Calculated properties

With LDA, we obtain for a CsTl2NbTe4(001) slab (space group I-42m) (13.5 Å film) a valence band maximum below the vacuum level of 5.5 eV.
With r²SCAN, we obtain for the (110) surface of TiTa4Mn5 (space group P4/mmm) (6.4 Å film) (remark: doubtful) a vacuum work function of 4.7 eV.
Calculations on the (010) surface of Fe4Pd3Ni (space group C2/m) (4.1 Å film) with HSE yield a mean density of states in a window of roughly ±0.2 eV centred on EF of 0.213 states/eV per atom, a spin polarization near the Fermi level of -4.39 % and a largest local magnetic moment (spin contribution) of 3.489 μ_B.
With CHGNet 0.3.0+D3(BJ) (machine-learned potential), we obtain for HfMoO5 (space group C2/c) a VRH shear modulus G of 21.41 GPa, a Young's modulus (Voigt–Reuss–Hill average) of 54.42 GPa, a highest Gamma-point phonon wavenumber of the calculated cell of 940.8 cm^-1, a νH of 0.271, a longitudinal sound velocity vl (polycrystalline) of 3.603 km s⁻¹ and a vt (polycrystal) of 2.019 km s⁻¹.
With HSE, we obtain for a (010) film of CaZrO3 (about 10 Å thick (on the ordered crystal's own axes), with Sr for the outermost Ca) a calculated band-gap energy of 2.2 eV.
With r2SCAN+SOC, we obtain for La2CuZnSi2 (space group P-6m2) (remark: doubtful: it includes the strain energy of another functional's geometry) a ΔEf of -0.7 eV/atom.
Calculations on the (100) surface of SrRh2SiAs (space group I4mm) (8.2 Å film) with r2SCAN+D3(BJ) yield a calculated band-gap energy of 0.0 eV.
Calculations on a FePt4Ni3(100) slab (space group I4/mmm) (3.8 Å film) with GGA-PBEsol yield an E_surf of 2.5 J/m2.
Calculations on SrNi2F6 (space group P-31m) with AM05+U yield a calculated largest spacing between adjacent energy levels near the Fermi level of 5.295 eV and a calculated HOMO-LUMO energy gap ΔEHL of 5.295 eV.
Calculations on a Pb2Sn2SeTe3(010) slab (space group C2/m) (8.9 Å film) with HSE yield a calculated band-gap energy of 1.0 eV.
With r²SCAN, we obtain for Ag substituting for Zn (6-fold site) in Ca3PtZn8 (space group R-3m) (1 in 32) a ΔE_sub of 0.1 eV.
Calculations on a VMo6(0001) slab (space group R-3m) (18.8 Å film) with SevenNet-l3i5 (machine-learned potential) yield an E_surf of 3.5 J/m2.